First-principles data

Cs2Na(CO3)F (C2); DFT (r2SCAN); crystal density: 4.03 g cm⁻³; ΔE vs. competing phases: 69 meV/atom; cohesive energy of the solid: 4.51 eV/atom
TaNb3Ni2 (Fmm2), (0 1 2) surface plane, no spin; DFT (r2SCAN); specific surface energy: 2.75 J m-2
Tl8S3I2 (C2/m); r2SCAN+rVV10; magnetic moment: 0.00 Bohr magnetons per atom
dolomite-type BaTi(BO3)2 (R-3); DFT (r2SCAN); crystal density: 4.18 g cm⁻³; ΔE vs. competing phases: -8 meV/atom; cohesive energy of the solid: 6.67 eV/atom
Mn5(TeO3)4Cl2 (P21/c); r2SCAN+U+rVV10; E_form: -1.60 eV/atom
KIrSe2 (P-3m1); DFT (r2SCAN); decomposition energy for Se(s) loss: 0.76 eV per Se atom; mass fraction released as Se in the first step: 30.4 %
MnP-type WP; DFT (r2SCAN); E_form: -0.39 eV/atom
CaAl4 (I4/mmm); DFT (r2SCAN); E_form: -0.22 eV/atom